We ran LDA on r2SCAN+rVV10 geometries on a short-circuited Pt(111)/wurtzite Al0.67Sc0.33N(0001)/Pt(111) capacitor (8 cation planes thick, ordered alloy with zigzag chains of the rarer cation, fcc Pt strained to fit the film, abrupt single-domain model, polarized from bottom to top, with one added N atom in the layer of cation plane 5 from the bottom, one per 55 Å², neutral cell) (remark: not checked against measurements) and found that its formation energy of the added N (relative to N2 at 0 K, uncorrected) is 2.51 eV.